| Compound | Space group | Method | Remark | Result |
|---|---|---|---|---|
| ZrTi4Cu | P4/mmm | r2SCAN | metallic, and in good metals electrons carry most of the heat | B/G 2.45; speed of sound (longitudinal) 5.66 km s⁻¹; shear wave velocity 2.91 km s⁻¹; mean sound velocity vm 3.25 km s⁻¹; characteristic Debye temperature Θ 375 K; glass limit of κ_lat 0.96 W/(m K) |
| Cs2P2S6 | Immm | r²SCAN+rVV10 | - | mean Bader atomic volume of cesium 36.0 Å3; mean Bader atomic volume of phosphorus 10.3 Å3; mean Bader atomic volume of sulfur 33.1 Å3 |